Simulation summary

trigonal Ti₅Cu₃Al₂ (P3m1), V_Cu (q = 0) (site 3 of 3), 40-atom supercell
functional: r²SCAN
mean outward shift of the defect site's first shell of neighbours: -0.019 Å
largest shift of a host atom: 0.112 Å

orthorhombic InGa₅P₆ (Pmm2), V_P (q = 0) (site 1 of 4), 24-atom supercell
functional: r²SCAN
mean outward shift of the defect site's first shell of neighbours: -0.139 Å
largest shift of a host atom: 0.332 Å

rhombohedral La₃MoO₆ (R3̄), V_La (q = 0), 40-atom supercell
functional: HSE06
remark: not the ground state
mean outward shift of the defect site's first shell of neighbours: 0.312 Å
largest shift of a host atom: 0.559 Å

Ni6Zn2Ge (P-62m), neutral Ni vacancy (13-fold site), 27-atom cell
functional: r²SCAN
mean outward shift of the defect site's first shell of neighbours: -0.005 Å
largest shift of a host atom: 0.075 Å

orthorhombic ordered AlP₀.₅As₀.₂₅Sb₀.₂₅ (Amm2), As_Sb (q = 0), 48-atom supercell
functional: r²SCAN
mean outward shift of the defect site's first shell of neighbours: -0.142 Å
largest shift of a host atom: 0.146 Å

monoclinic ordered SnS₀.₇₅SeTe₀.₂₅ (Pm), V_S (q = 0) (site 1 of 3), 24-atom supercell
functional: r2SCAN+D3(BJ)
mean outward shift of the defect site's first shell of neighbours: 0.023 Å
largest shift of a host atom: 0.527 Å

ScSb3Se4Te2 (P1), neutral Sb vacancy (site 2 of 3), 30-atom cell
functional: r2SCAN+D3(BJ)
mean outward shift of the defect site's first shell of neighbours: 0.038 Å
largest shift of a host atom: 0.191 Å

cubic Fe₂Pt (Fd3̄m), Fe_Pt (q = 0), 24-atom supercell
functional: r²SCAN
mean outward shift of the defect site's first shell of neighbours: -0.018 Å
largest shift of a host atom: 0.041 Å

monoclinic ordered W₀.₂₅Mo₀.₇₅S₁.₅Te₀.₅ (Pm), V_Te (q = 0) (next to 3 Mo), 24-atom supercell
functional: r2SCAN+rVV10
mean outward shift of the defect site's first shell of neighbours: -0.071 Å
largest shift of a host atom: 0.079 Å

rhombohedral ordered Mg₀.₄Zn₀.₆S₀.₆Te₀.₄ (R3m), Zn_Te (q = 0) (next to 4 Zn), 30-atom supercell
functional: HSE06
mean outward shift of the defect site's first shell of neighbours: 0.016 Å
largest shift of a host atom: 0.470 Å

trigonal TaMo₄CN₄ (P3m1), V_N (q = 0) (site 3 of 4), 40-atom supercell
functional: r²SCAN
mean outward shift of the defect site's first shell of neighbours: -0.006 Å
largest shift of a host atom: 0.094 Å

tetragonal Ir₅Ge₇ (I4mm), Ir_Ge (q = 0) (5-fold site), 36-atom supercell
functional: r²SCAN
mean outward shift of the defect site's first shell of neighbours: 0.018 Å
largest shift of a host atom: 0.085 Å